Simulation summary

Ni replacing Al at the coincidence-site interface joining the (111) face of Al3Sc to a graphene bilayer, lowest-energy site, 1 solute per 0.87 nm², 3:16 surface-cell match, 30° rotation, graphene strained 1.8% and 1.8% / r2SCAN+rVV10 (remark: an idealized interface, with no sites tried inside the graphene) / distance from the Ni solute to the nearest Al atom 2.75 Å / distance from the Ni solute to the nearest Sc atom 2.91 Å / Bader charge of the Ni solute -1.18 e / Ni solute Voronoi volume 16.0 Å³